First-principles data

wurtzite aluminum nitride, carbon at the nitrogen position, 1 in 24
functional: DFT (PBE)
lattice constant a: 3.145 Å
lattice constant c: 5.008 Å
mean distance from the doped site to its 4 nearest neighbours: 1.970 Å
change in volume per atom: 0.734 %

orthorhombic NiPdSi$_2$ (space group Pmn2$_1$)
functional: DFT (PBEsol)
lattice constant a: 3.391 Å
lattice constant b: 5.363 Å
lattice constant c: 5.825 Å

cubic Al$_3$Co (space group Pm-3m)
functional: DFT (PBEsol)
lattice constant a: 3.762 Å

tetragonal BST50 (space group P4mm), nitrogen at the oxygen position (site 4 of 4), 4.17% N
functional: r2SCAN meta-GGA
lattice constant a: 3.957 Å
lattice constant c: 7.971 Å
mean distance from the doped site to its 2 nearest neighbours: 1.943 Å
change in volume per atom: 0.296 %